Calculated properties

Compound & Theory & Remark & Result \\
\hline
pseudomorphic Co on Pt(110) & RPBE & the same calculation in r2SCAN+rVV10 missed its lab check on wetting & energy per atom to add monolayer 1 from the unstrained bulk metal (negative if it wets) -0.09 eV; change in surface energy from the first monolayer, against the bulk metal -0.13 J/m²; binding energy per atom of the first monolayer against free atoms (positive if bound) 4.44 eV; energy per atom to bury the first monolayer under the substrate's top layer 0.01 eV \\
pseudomorphic Pt on W(100) & r2SCAN+rVV10 & this method missed its lab check on wetting; the slab's magnetism may be an artefact & energy per atom to add monolayer 1 from the unstrained bulk metal (negative if it wets) -1.39 eV; energy per atom to add monolayer 2 from the unstrained bulk metal -0.17 eV; energy per atom to add monolayer 3 from the unstrained bulk metal 0.40 eV; change in surface energy from the first monolayer, against the bulk metal -2.23 J/m²; binding energy per atom of the first monolayer against free atoms (positive if bound) 7.50 eV; energy per atom to bury the first monolayer under the substrate's top layer 2.09 eV \\
coherently strained Ir on Zn(0001) & GGA-PBEsol & the same calculation in r2SCAN+rVV10 missed its lab check on wetting & energy per atom to add monolayer 1 from the unstrained bulk metal (negative if it wets) 0.67 eV; energy per atom to add monolayer 2 from the unstrained bulk metal 0.38 eV; energy per atom to add monolayer 3 from the unstrained bulk metal 0.13 eV; change in surface energy from the first monolayer, against the bulk metal 1.84 J/m²; binding energy per atom of the first monolayer against free atoms (positive if bound) 7.71 eV; energy per atom to bury the first monolayer under the substrate's top layer -0.61 eV \\
coherently strained Zn on Rh(100) & RPBE & the same calculation in r2SCAN+rVV10 missed its lab check on wetting & energy per atom to add monolayer 1 from the unstrained bulk metal (negative if it wets) -0.97 eV; energy per atom to add monolayer 2 from the unstrained bulk metal 0.04 eV; energy per atom to add monolayer 3 from the unstrained bulk metal 0.02 eV; change in surface energy from the first monolayer, against the bulk metal -2.10 J/m²; binding energy per atom of the first monolayer against free atoms (positive if bound) 1.71 eV; energy per atom to bury the first monolayer under the substrate's top layer 0.52 eV \\
coherently strained Cu on Ir(110) & r2SCAN+rVV10 & this method missed its lab check on wetting & energy per atom to add monolayer 1 from the unstrained bulk metal (negative if it wets) -0.64 eV; energy per atom to add monolayer 2 from the unstrained bulk metal -0.02 eV; energy per atom to add monolayer 3 from the unstrained bulk metal 0.12 eV; change in surface energy from the first monolayer, against the bulk metal -0.98 J/m²; binding energy per atom of the first monolayer against free atoms (positive if bound) 4.77 eV; energy per atom to bury the first monolayer under the substrate's top layer 1.00 eV \\
coherently strained Rh on Ti(0001) & RPBE & the same calculation in r2SCAN+rVV10 missed its lab check on wetting; the slab's magnetism may be an artefact & energy per atom to add monolayer 1 from the unstrained bulk metal (negative if it wets) -1.08 eV; energy per atom to add monolayer 2 from the unstrained bulk metal 0.82 eV; energy per atom to add monolayer 3 from the unstrained bulk metal 0.19 eV; change in surface energy from the first monolayer, against the bulk metal -2.28 J/m²; binding energy per atom of the first monolayer against free atoms (positive if bound) 6.07 eV; energy per atom to bury the first monolayer under the substrate's top layer 0.20 eV \\
pseudomorphic Cu on Ni(100) & rev-vdW-DF2 & the same calculation in r2SCAN+rVV10 missed its lab check on wetting & energy per atom to add monolayer 1 from the unstrained bulk metal (negative if it wets) -0.26 eV; change in surface energy from the first monolayer, against the bulk metal -0.67 J/m²; binding energy per atom of the first monolayer against free atoms (positive if bound) 3.85 eV; energy per atom to bury the first monolayer under the substrate's top layer 0.41 eV \\
coherently strained Re on Rh(111) & rev-vdW-DF2 & the same calculation in r2SCAN+rVV10 missed its lab check on wetting & energy per atom to add monolayer 1 from the unstrained bulk metal (negative if it wets) 0.22 eV; energy per atom to add monolayer 2 from the unstrained bulk metal -0.09 eV; energy per atom to add monolayer 3 from the unstrained bulk metal -0.01 eV; change in surface energy from the first monolayer, against the bulk metal 0.55 J/m²; binding energy per atom of the first monolayer against free atoms (positive if bound) 7.87 eV; energy per atom to bury the first monolayer under the substrate's top layer -0.70 eV \\
coherently strained Ta on Hf(0001) & RPBE & the same calculation in r2SCAN+rVV10 missed its lab check on wetting; the slab's magnetism may be an artefact & energy per atom to add monolayer 1 from the unstrained bulk metal (negative if it wets) 0.81 eV; energy per atom to add monolayer 2 from the unstrained bulk metal 0.15 eV; energy per atom to add monolayer 3 from the unstrained bulk metal 0.29 eV; change in surface energy from the first monolayer, against the bulk metal 1.43 J/m²; binding energy per atom of the first monolayer against free atoms (positive if bound) 6.67 eV; energy per atom to bury the first monolayer under the substrate's top layer -0.31 eV \\
pseudomorphic Ta on Pt(111) & GGA-PBEsol & the same calculation in r2SCAN+rVV10 missed its lab check on wetting & energy per atom to add monolayer 1 from the unstrained bulk metal (negative if it wets) -0.03 eV; energy per atom to add monolayer 2 from the unstrained bulk metal -0.03 eV; energy per atom to add monolayer 3 from the unstrained bulk metal 0.27 eV; change in surface energy from the first monolayer, against the bulk metal -0.07 J/m²; binding energy per atom of the first monolayer against free atoms (positive if bound) 8.96 eV; energy per atom to bury the first monolayer under the substrate's top layer -1.42 eV \\
pseudomorphic V on Ni(110) & RPBE & the same calculation in r2SCAN+rVV10 missed its lab check on wetting & energy per atom to add monolayer 1 from the unstrained bulk metal (negative if it wets) 0.08 eV; change in surface energy from the first monolayer, against the bulk metal 0.15 J/m²; binding energy per atom of the first monolayer against free atoms (positive if bound) 4.75 eV; energy per atom to bury the first monolayer under the substrate's top layer -0.47 eV \\
coherently strained Nb on Pt(100) & rev-vdW-DF2 & the same calculation in r2SCAN+rVV10 missed its lab check on wetting & energy per atom to add monolayer 1 from the unstrained bulk metal (negative if it wets) -0.37 eV; energy per atom to add monolayer 2 from the unstrained bulk metal -0.30 eV; energy per atom to add monolayer 3 from the unstrained bulk metal 0.30 eV; change in surface energy from the first monolayer, against the bulk metal -0.75 J/m²; energy per atom to bury the first monolayer under the substrate's top layer -1.66 eV \\